KMnOBr2 (P4/mbm) by r2SCAN+rVV10 -> net spin moment 0.00 Bohr magnetons per atom
SiOS (Cmc21) by r2SCAN+rVV10 -> crystal density 2.33 g cm⁻³, energy relative to competing phases 40 meV/atom, atomization energy per atom 5.44 eV atom⁻¹
LiNbO2F2 (I-4m2) by r2SCAN+rVV10 -> net spin moment 0.00 Bohr magnetons per atom
NaTlS (P4/nmm) by r2SCAN+rVV10 -> enthalpy of formation -0.79 eV atom⁻¹
Li2BaMg2Si2 (lithium barium magnesium silicide) (R-3m) by PBEsol with the coupling to phonons -> Sommerfeld constant γ 2.36 mJ/(mol K²)
Rb2OsRe2O12 (rubidium osmium rhenium oxide) (I41/a) by r2SCAN (remark: without LO-TO splitting) -> ω_max(Γ) 1024 1/cm
intermetallic MgIr4GaAl2 (P4/mmm) by PBEsol -> electrical resistivity of a square nanowire 8 nm wide at 300 K 14.4 μΩ·cm
LiLuTe2 (R-3m) by r2SCAN -> optical dielectric constant 7.54